Q: What does DD-PBE0 give for F_O in a-InGaZnO4 (cooling rate 270 K/ps) (at an O site originally bonded to Ga at 1.84 Å, Zn at 2.05 Å, In at 2.14 Å, Zn at 2.18 Å) (remark: a learned potential made the glass; not checked against measurements; one site in one model)?
A: The reaction energy of filling the O vacancy (negative if favourable) (from ½F2, charge 0 when empty and +1 when filled, Fermi level at the conduction band minimum) is -4.02 eV and the reaction energy of filling the O vacancy (negative if favourable) (from ½F2, charge +2 when empty and +1 when filled, Fermi level at the conduction band minimum) is -5.99 eV.